Computed values

We ran r²SCAN on MnSnTe3 (R3) (remark: doubtful: it includes the strain energy of another functional's geometry) and found that its formation energy from the elements is -0.26 eV atom⁻¹.